First-principles data

We ran r2SCAN+D3(BJ)-ATM+SOC on trigonal In9Al2GaTe3Se9 (P31m) (remark: doubtful: it includes the strain energy of another functional's geometry) and found that its heat of formation is -0.6 eV per atom.
We ran MACE-MPA-0 (machine-learned potential) on rhombohedral Hf8B3NO4 (R-3m) and found that its heat of formation is -1.8 eV per atom.